First-principles data

rSCAN gives BaAlSi in P-6m2 (remark: doubtful: it includes the strain energy of another functional's geometry) a formation enthalpy of -0.47 eV/atom.
DFT (PBEsol) predicts that ordered Zr0.5Ti0.5O2 in P-4m2 (remark: doubtful) has a reciprocal of the direction-averaged inverse hole effective mass of 1.540 m₀.